Formula  System  Theory  Result
Sb2SSeTe  two-dimensional crystal  r2SCAN+D3(BJ)  theoretical energy gap 1.14 eV
zirconium disulfide  two-dimensional crystal, parallel-stacked bilayer with S directly above non-interfacial S  DFT-LDA  ionization potential (IP) 6.51 eV